DFT results

compound & space group & functional & ω_p (maximum over directions) [eV] & resistivity–mean free path product [10⁻¹⁶ Ω m²] & resistivity times electron mean free path along the axis where the product is smallest [10⁻¹⁶ Ω m²] & resistivity times electron mean free path along the axis where the product is largest [10⁻¹⁶ Ω m²] & mean in-plane plasma energy ħω_p [eV] \\
\hline
Pt3Te2 (platinum telluride) & R-3m, No. 166 & r²SCAN+D4 & 6.00 & 12.3 & 10.2 & 20.4 & 6.00 \\